| Crystal | Symmetry | Case | Theory | Bader charge of the Pt atom (defect charge 0) [e] | Bader charge of the Pt atom (defect charge -1) [e] | Bader charge of the Pt atom (defect charge -2) [e] |
|---|---|---|---|---|---|---|
| ordered Mg₀.₅Zn₀.₅Se | P4̄m2 | Pt_Mg, ordered alloy | r²SCAN+rVV10 | 0.08 | -0.23 | -0.64 |